crystal, space group, system, method, remark, work function Φ [eV]
InPtMg (110), F4̄3m, film thickness 11.1 Å, HSE06 hybrid DFT, -, 4.0
MoTi₄Zr₂N₇ (001), C2/m, film thickness 13.5 Å, AM05, -, 1.8
Au₂Ba (110), I4₁/amd, film thickness 6.3 Å, DFT (PBEsol), -, 3.0
CuY₂Te (001), Cmcm, film thickness 8.7 Å, WC, -, 2.8
MoHf₅N₆ (101̄0), P6̄2m, film thickness 9.2 Å, r²SCAN+SOC, -, 3.9
Pd₃Fe (100), I4/mmm, film thickness 3.8 Å, r²SCAN+SOC, -, 4.7
V₂TiN (100), P4/nmm, film thickness 7.5 Å, r²SCAN+D3(BJ)-ATM, -, 3.5
SnVO₂ (112̄0), R3̄m, film thickness 9.1 Å, r2SCAN meta-GGA, -, 3.9
Cu₂Sb₂Se₅, C2/m, "free-standing 2D crystal, 2-layer stack", rVV10, -, 5.6
Zn₂Pd₅Mg (100), I4/mmm, film thickness 4.1 Å, HSE06 hybrid DFT, -, 4.4
Al₂ZnCu₂ (100), Pmmn, film thickness 6.1 Å, HISS, doubtful, 4.5
SrNi4Sn2, -, "(101) film, about 8 Å thick, with Cu for the outermost Ni", r2SCAN meta-GGA, -, 3.6